Computed values

Cu13 Pd3 [#38], neutral palladium antisite on the copper site (site 3 of 7), cell size N_atoms = 32 by DFT-r2SCAN -> density of states N(E) averaged over approximately EF ± 0.4 eV 0.307 states/eV per atom
Ag3 Ga8 Y3 [#12], calcium substitutional on yttrium (17-fold site), site fraction 1/6 by AM05 -> density of states N(E) averaged over approximately EF ± 0.4 eV 0.249 states/eV per atom
Co1 Fe1 Ni4 Pt4 [#99] by PET-OMat-S (machine-learned potential) -> enthalpy of formation -0.09 eV per atom
Ba1 In1 O3 [#221] by r2SCAN+SOC -> density of states N(E) averaged over approximately EF ± 0.4 eV 0.879 states/eV per atom